{"formula": "*AlF2 → *AlF + *F on the Al/Ru-terminated RuAl(110) facet", "xc": "optB88-vdW//rev-vdW-DF2", "remark": "the same calculation in rev-vdW-DF2 missed its lab check", "activation barrier from the adsorbed reactant [eV]": 0.46}